Calculations on LiMgMnF6 (C2/c) with PBE+U yield a unit cell dimension a of 5.166 Å, a b lattice parameter of 8.543 Å, a c of 9.030 Å and a conventional unit cell angle β of 91.40 °.
Calculations on MgZn3Se4 (Pm-3m) with PBEsol yield a G_H of 38.52 GPa, an isotropic Young's modulus in the Voigt–Reuss–Hill (VRH) scheme of 99.69 GPa, an elastic constant C11 of 137.2 GPa, an elastic constant C12 of 52.30 GPa, an elastic constant C44 of 36.10 GPa and a polycrystalline Poisson's ratio ν (Hill average) of 0.294.
With HSE06@PBE, we obtain for WMoTeSe3 (P1) (+1% uniaxial strain along [001]) a theoretical minimum direct band gap of 1.536 eV.
Calculations on Ge3Hf3N8 (P-6) with PBEsol yield an average electron effective mass of 0.33 m₀.
Calculations on CaSnBi2 (P4/mmm) with PET-OMAD-S (machine-learned potential) yield an elastic constant C44 of 19.23 GPa, a polycrystalline Poisson's ratio ν (Hill average) of 0.364, a v_L (polycrystal) of 2.782 km/s, a polycrystalline transverse sound velocity of 1.286 km/s and a Debye temperature from elastic constants of 141.2 K.
Calculations on ordered NaTa0.5Nb0.5O3 (Pmm2) (at 6 GPa) with r2SCAN yield a unit cell dimension a of 3.899 Å, a b lattice parameter of 7.798 Å, a c of 3.945 Å, a ρ of 5.755 g/cc, an average nearest-neighbor distance of 2.048 Å and a minimum distance from O to its nearest neighbors of 1.852 Å.
Calculations on ordered Sn0.5Si0.5C (P-6m2) with LDA yield an elastic constant C33 of 35.90 GPa and an elastic constant C44 of 7.08 GPa.
With PET-OMAD-S (machine-learned potential), we obtain for ordered PtPdGe0.5Si1.5 (Pm) a G_H of 59.14 GPa and an isotropic Young's modulus in the Voigt–Reuss–Hill (VRH) scheme of 158.4 GPa.